Computed values

4H-SiC in P63mc, Al on Si's site next to C on Si's site, 4H polytype, charge 0, spin 1/2, on the quasi-cubic site of Si and the quasi-cubic site of Si, about C1 symmetry, nucleus: C with 1 C at 1.59 Å, 2 Si at 1.94 Å and 1 Al at 2.16 Å, with the most spin; PBEsol on HSE06 geometries; isotropic ¹³C hyperfine coupling a: 20.2 MHz; axial ¹³C hyperfine coupling b (A∥ = a + 2b): 22.9 MHz; net spin on the atom (in its Voronoi cell): 0.238 electrons